Calculated properties

(100)-oriented Si0.5Ge0.5 with a bare surface (tilted dimers, p(2×2) superstructure), C atom (bonded to 3 H and C; one of 2 alike) of intact adsorbed iPrOH, coverage 0.82 per nm² | PBEsol ΔSCF on r²SCAN+rVV10 geometries (remark: not checked against measurements; one random arrangement of the alloy) | C 1s core-level shift (CLS) relative to C bonded to 3 H and C in gas-phase iPrOH, averaged over 2 such atoms: -0.61 eV
α-cristobalite SiO2(101) with 4.9 Q³ silanols/nm², C atom (in a molecule with no bond to the surface; bonded to 3 H and C; one of 4 alike) of intact adsorbed Ni(acac)2, coverage 0.61 per nm² | HSE06 ΔSCF on r²SCAN+rVV10 geometries (remark: not checked against measurements) | core-level C 1s binding-energy shift (relative to C bonded to 3 H and C in gaseous Ni(acac)2): 0.23 eV
Ir(111)-(2×2)-O (θ = 1/4, fcc sites), C atom (bonded to 2 H and 2 C; one of 5 alike) of intact adsorbed (1,5-cyclooctadiene)(ethylcyclopentadienyl)iridium, coverage 0.98 per nm² | r²SCAN ΔSCF on r²SCAN+rVV10 geometries (remark: not checked against measurements; the hole is probably overscreened in this small cell; a charge-transfer final state, so the main line may lie higher) | core-level C 1s binding-energy shift (relative to C bonded to 2 H and 2 C in gaseous Ir(EtCp)(cod), a mean over 5 such atoms, after adding the adsorbate-free surface's work function): 1.14 eV | final-state (screening) part of the C 1s shift (relative to C bonded to 2 H and 2 C in gaseous Ir(EtCp)(cod), a mean over 5 such atoms, after adding the adsorbate-free surface's work function): -0.79 eV
hydroxylated monoclinic HfO2(-111), with 2.3 terminal OH and 2.3 bridging OH per nm², C atom (in C16H40N4Ta; bonded to N and 3 C) of reacted Ta(NtBu)(NEt2)3 (turned into C16H40N4Ta (with H from the slab, on O)), coverage 0.57 per nm² | PBEsol ΔSCF on r²SCAN+rVV10 geometries (remark: not checked against measurements; other products may be lower) | core-level C 1s binding-energy shift (relative to C bonded to N and 3 C in gaseous Ta(NtBu)(NEt2)3): -0.10 eV
Si(100)-(2×1), with one OH and one H on each dimer, and every OH on the same side of the row, C atom (in C4H12O4Ti; bonded to 3 H and O; C-O 1.42 Å) of reacted Ti(OMe)4 (turned into C4H13O5Ti (with OH from the slab, on Si)), coverage 0.85 per nm² | HSE06 ΔSCF on r²SCAN+rVV10 geometries (remark: not checked against measurements; the surface is metastable, as it has a lower form; other products may be lower) | core-level C 1s binding-energy shift (relative to C bonded to 3 H and O in gaseous Ti(OMe)4): -1.32 eV
NH2- and NH-covered beta-phase Si3N4(0001) (6.0 and 6.0 per nm², respectively), C atom (in C5H4F3O2, which has no bond to the surface; bonded to 3 H and C) of reacted trifluoroacetylacetone (enol) (split into C5H4F3O2 (with no bond to the surface) and H (on N)), coverage 0.67 per nm² | HSE06 ΔSCF on r²SCAN+rVV10 geometries (remark: not checked against measurements; other products may be lower) | core-level C 1s binding-energy shift (relative to C bonded to 3 H and C in gaseous Htfac): -2.61 eV
clean Cu(111), C atom (bonded to 4 Cl) of intact adsorbed CCl4, coverage 1.14 per nm² | r²SCAN ΔSCF on r²SCAN+rVV10 geometries (remark: not checked against measurements; at best metastable, as a reacted form is lower) | EB(C 1s) + Φ(adsorbate-free surface) − EB(C 1s of C bonded to 4 Cl in gas-phase CCl4): -3.39 eV | C 1s binding-energy shift excluding final-state relaxation, with the pre-adsorption surface work function added (reference: C bonded to 4 Cl in gas-phase CCl4): 0.68 eV | final-state (FS) term of the C 1s CLS (ref. C bound to 4 Cl in CCl4 gas, adsorbate-free surface WF added): -4.07 eV
(0001)-oriented α-Al2O3 with its surface hydroxylated to 15.3 bridging OH per nm², C atom (in C4H10O2Si; bonded to 2 H, O and C; one of 2 alike) of the adsorbed product of the step O-H* + O-Si(OEt)3* → (O)2Si(OEt)2* + EtOH (earlier: Si(OEt)4 binds at O-H and loses OEt as EtOH), coverage 0.73 per nm² | r²SCAN ΔSCF on r²SCAN+rVV10 geometries (remark: not checked against measurements; the product may have lower forms) | C 1s core-electron binding-energy shift referenced to the C with 2 H, O and C neighbours in gas-phase tetraethoxysilane: -0.86 eV | initial-state part of the C 1s shift (relative to C bonded to 2 H, O and C in gaseous Si(OEt)4): -0.07 eV | final-state (screening) part of the C 1s shift (relative to C bonded to 2 H, O and C in gaseous Si(OEt)4): -0.79 eV
bare (111) face of Cu2O, C atom (in C3H7Cl2Si; bonded to 2 H, C and Si) of reacted Si(nPr)Cl3 (split into C3H7Cl2Si (on Cu and O) and Cl (on Cu)), coverage 0.81 per nm² | PBEsol ΔSCF on r²SCAN+rVV10 geometries (remark: not checked against measurements; another termination may be more stable; the surface is metastable, as it has a lower form; includes a rearrangement of the slab; other products may be lower) | core-level C 1s binding-energy shift (relative to C bonded to 2 H, C and Si in gaseous Si(nPr)Cl3): -0.63 eV
bare GaN(10-10), C atom (bonded to H, 2 C and Pt) of intact adsorbed Pt(MeCp)Me3, coverage 1.01 per nm² | r²SCAN ΔSCF on r²SCAN+rVV10 geometries (remark: not checked against measurements; partly dissociated, with a bond stretched by over 18%; at best metastable, as a reacted form is lower) | core-level C 1s binding-energy shift (relative to C bonded to H, 2 C and Pt in gaseous Pt(MeCp)Me3, 1.43, 1.43 and 2.33 Å from its heavy neighbours): -0.87 eV | initial-state part of the C 1s shift (relative to C bonded to H, 2 C and Pt in gaseous Pt(MeCp)Me3, 1.43, 1.43 and 2.33 Å from its heavy neighbours): 0.56 eV | final-state (screening) part of the C 1s shift (relative to C bonded to H, 2 C and Pt in gaseous Pt(MeCp)Me3, 1.43, 1.43 and 2.33 Å from its heavy neighbours): -1.43 eV
hydroxylated anatase TiO2(001), with 4.7 terminal OH per nm², C atom (in C6H18N3Ti; bonded to 3 H and N; one of 6 alike) of the adsorbed product of the step O-H* + Ti(NMe2)4 → O-Ti(NMe2)3* + HNMe2, coverage 0.78 per nm² | HSE06 ΔSCF on r²SCAN+rVV10 geometries (remark: not checked against measurements; the real surface's full reconstruction is left out; the product may have lower forms) | shift of the C 1s binding energy relative to C bonded to 3 H and N in gaseous Ti(NMe2)4, mean over 8 alike atoms: -0.19 eV
gaseous tetracarbonylnickel (Ni(CO)4), C atom (bonded to O and Ni; one of 4 alike), isolated molecule | all-electron r²SCAN ΔSCF on r²SCAN+rVV10 geometries (remark: its lab check passed, but lacked some of these elements) | C 1s core-level shift with respect to C bound to 4 H atoms in gaseous CH4: 3.14 eV
0.25 ML O(hcp)/Ru(0001)-(2×2), C atom (bonded to H, 2 C and Ni; one of 4 alike) of intact adsorbed NiCp2, coverage 0.99 per nm² | r²SCAN ΔSCF on r²SCAN+rVV10 geometries (remark: not checked against measurements; partly dissociated, with a bond stretched by over 18%) | EB(C 1s) + Φ(adsorbate-free surface) − EB(C 1s of C bonded to 4 H in gas-phase CH4): -2.04 eV | C 1s binding-energy shift excluding final-state relaxation, with the pre-adsorption surface work function added (reference: C bonded to 4 H in gas-phase CH4): 1.96 eV | final-state (FS) term of the C 1s CLS (ref. C bound to 4 H in CH4 gas, adsorbate-free surface WF added): -4.00 eV
bare β-Ga2O3(010), C atom (in C4H10Al; bonded to 2 H, C and Al, and to Ga of the surface) of reacted AlEt3 (split into C4H10Al (on Ga and O) and C2H5 (on Ga)), coverage 0.73 per nm² | HSE06 ΔSCF on r²SCAN+rVV10 geometries (remark: not checked against measurements; the surface is metastable, as it has a lower form; other products may be lower) | ΔBE(C 1s) vs. C bonded to 2 H, C and Al in AlEt3(g): 1.25 eV
amorphous Ta2O5 with 4.7 OH per nm², C atom (in C4H10Al; bonded to 2 H, C and Al; one of 2 alike) of the adsorbed product of the step O-H* + AlEt3 → O-AlEt2* + C2H6, coverage 0.79 per nm² | r²SCAN ΔSCF on r²SCAN+rVV10 geometries (remark: not checked against measurements; one small patch, and a learned potential made the glass; the surface is metastable, as it has a lower form; the product may have lower forms) | ΔBE(C 1s) vs. C bonded to 2 H, C and Al in AlEt3(g): -1.90 eV | initial-state contribution to the C 1s core-level shift relative to C bonded to 2 H, C and Al in gaseous AlEt3: -0.95 eV | core-hole screening contribution to the C 1s BE shift, referenced to C bonded to 2 H, C and Al in gaseous Al(C2H5)3: -0.95 eV